Si5H12 adsorbed on α-cristobalite SiO2(101) with 4.9 single silanols per nm² (coverage 0.61 per nm², intact) was studied in r2SCAN+rVV10, where its surface distortion energy equals 0.01 eV, its molecular deformation energy on adsorption equals 0.02 eV, its adsorbate-surface interaction energy relative to the deformed fragments equals -0.59 eV and its E$_{ads}$,nl (nonlocal dispersion part of the adsorption energy) equals -0.37 eV.
Within r2SCAN+rVV10, the reaction O-H* + HfCp(NMe2)3 → O-Hf(C5H5)(NMe2)2* + HNMe2 (HfCp(NMe2)3 = (cyclopentadienyl)tris(dimethylamido)hafnium) at a full inhibitor layer of pivalic acid (bound by tBuCOOH + OH* → C5H9O2* + H2O; 3.3 per nm²), less one molecule per cell, on a-HfO$_2$ (6.7 OH/nm²) (1.19 nm² supercell) (remark: one patch of a glass that a learned potential made) is found to have a Bader net atomic charge of the reacting O at the saddle point of -1.32 e, a Bader net atomic charge of the reacting H at the saddle point of 0.54 e, a Bader net atomic charge of the reacting Hf at the saddle point of 2.42 e and a Bader net atomic charge of the reacting N at the saddle point of -1.25 e.
Within rev-vdW-DF2, the carbon-depositing step CCCC* → CCC* + C* on aluminum-terminated Al$_3$Ta(110) is found to have a TS bond distance of the cleaving C–C bond of 2.12 Å, a ν‡ (magnitude of the imaginary frequency, fixed slab) of 329 cm^-1 and a zero-point energy correction to the forward activation energy of -0.07 eV.
Within binary-encounter-Bethe (BEB) theory on Hartree-Fock orbitals with an ωB97M-V threshold, gaseous GaBr3(NCMe) (name: (acetonitrile)tribromogallium) (remark: not checked against measurements) is found to have a total cross section for ionization by electron impact at 10 eV of 0.0257 Å², a total cross section for ionization by electron impact at 12 eV of 1.14 Å², a total cross section for ionization by electron impact at 15 eV of 4.22 Å², a total cross section for ionization by electron impact at 20 eV of 8.99 Å², a total cross section for ionization by electron impact at 30 eV of 15.1 Å² and a total cross section for ionization by electron impact at 50 eV of 19.7 Å².
Within harmonic transition-state theory on r2SCAN+rVV10//rev-vdW-DF2, the reaction Co(CH3NC(CH2)NCH3)(Me-amd)* → Co(Me-amd)* + CH3NC(CH2)NCH3* on Si-terminated CoSi2(111) (Me-amd: N,N'-dimethylacetamidinate) (remark: the same calculation in rev-vdW-DF2 missed its lab check on barriers; the barrier may be too low, as DFT didn't follow the whole path) is found to have a log10 k$_f$(200 °C) in s⁻¹ of 4.3, a log10 k$_f$(300 °C) in s⁻¹ of 6.1, a log10 k$_f$(400 °C) in s⁻¹ of 7.4 and a log10 of the reverse rate coefficient in s⁻¹ per surface site at 300 °C, for unit coverages of the reacting species of 0.3.
Within r2SCAN+rVV10//rev-vdW-DF2, BBB adsorbate on the silicon-terminated (111) face of TiSi$_2$ in the C54 structure (remark: the same calculation in rev-vdW-DF2 missed its lab check; the surface itself rearranges) is found to have an E$_{form}$ using BH$_3$ gas and H$_2$ gas as references of -1.96 eV.
A Zn atom (neighbours O at 1.92, 2.07, 2.12 and 2.18 Å; H at 1.97 Å; nearest metal Ga at 3.19 Å; 1.97 Å from the defect) at interstitial H (charge 0; as H on metal; nearest metals Zn at 2.0 Å, Ga at 2.5 Å, Zn at 2.6 Å, Ga at 2.8 Å and Ga at 3.2 Å) in InGaZnO$_4$ with an amorphous structure was studied in HSE06 on r2SCAN geometries (remark: a learned potential made the glass; the structure isn't a minimum in HSE06; this form is never the stable one in HSE06), where its s-projected atomic spin population (PAW sphere) equals -0.002 electrons, its atomic p spin population (PAW sphere) equals 0.002 electrons and its on-site d spin population (PAW sphere) equals 0.018 electrons.
Within HSE06 ΔSCF on r2SCAN geometries, an In atom (with a share of the trapped electrons; neighbours O at 2.20, 2.28, 2.29 and 2.31 Å; nearest metal Zn at 2.73 Å; 1.7 Å from the defect) at an O vacancy holding one H (charge -1; as H on metal; the missing O was bonded to 3 In and 1 Zn; nearest metals In at 1.7 Å, Zn at 2.0 Å, Zn at 2.2 Å, Zn at 2.7 Å and Zn at 3.0 Å) in amorphous In-Zn oxide (In:Zn = 1:3) (remark: not checked against measurements; a learned potential made the glass; it may ionize in a larger cell; metals trap two of the electrons, and in HSE06 such forms are almost never as stable as charge +1; without the cell's charged background, about 0.2 eV higher per unit of positive charge) is found to have a core-electron binding energy shift ΔCEBE of In 3d from the In mean in the defect-free film of -0.38 eV.
Within r2SCAN+rVV10//rev-vdW-DF2, *CH$_2$OH → *CHOH + *H on TaSi$_2$(10$\bar{1}$2) (Si-terminated) (remark: not checked against measurements; the surface itself rearranges) is found to have a ΔE$_{rxn}$ (species adsorbed separately) of 0.43 eV.
Within rev-vdW-DF2, AlH(Me-amd) adsorbed on Al-terminated RuAl(100) (Me-amd: N,N'-dimethylacetamidinate) (remark: this method missed its lab check; some starts fell apart, so it may be short-lived) is found to have a formation energy relative to Al(s), CH$_4$(g), NH$_3$(g) and H$_2$(g) of 2.37 eV.
A Ga atom (neighbours O at 1.79, 1.84 and 1.84 Å; nearest metal In at 3.01 Å; 2.13 Å from the defect) with the most spin in its sphere at an O vacancy (charge +1; the missing O was bonded to 2 In, 1 Ga and 1 Zn; nearest metals Ga at 2.1 Å, In at 2.2 Å, In at 2.5 Å, Zn at 2.5 Å and In at 3.5 Å) in amorphous In-Ga-Zn oxide (In:Ga:Zn = 5:1:3) was studied in HSE06 on r2SCAN geometries (remark: not checked against measurements; a learned potential made the glass; the structure isn't a minimum in HSE06; it may ionize in a larger cell; this method's Ga and In couplings were 30 to 70% too small in two measured radicals; the isotropic part lacks core polarization; this form is never the stable one in HSE06), where its ⁶⁹Ga isotropic hyperfine coupling constant equals 579 MHz, its ⁶⁹Ga hyperfine tensor principal component with the smallest absolute value equals 545 MHz, its intermediate-magnitude ⁶⁹Ga A-tensor principal component equals 547 MHz and its principal value of A(⁶⁹Ga) with the largest magnitude equals 646 MHz.
Within LAK with a full core hole on r2SCAN geometries, an O atom (neighbours Ga at 1.83 Å (which has 4 O), Zn at 1.96 Å (4 O), In at 2.24 Å (6 O)) in a-In–Ga–Zn–O with cation ratio In:Ga:Zn = 1:3:6 (sample from quench run 4, no defects, structurally rearranged to lower energy, line broadening of 1 eV, absolute energy scale set by the measured peak of ZnO) (remark: such values missed their lab check; a learned potential made the glass) is found to have a X-ray absorption onset E$_{onset}$ at the O K edge (0.25 Mb criterion) of 531.60 eV, a center of mass of the O K-edge XAS spectrum between 528 and 548 eV of 538.61 eV, an O K-edge NEXAFS peak position (1st of 3) of 532.8 eV, an E$_{peak}$ (O K-edge XAS, 2nd of 3 peaks) of 541.1 eV and a position of the 3rd of 3 oxygen K-edge X-ray absorption peaks of 547.2 eV.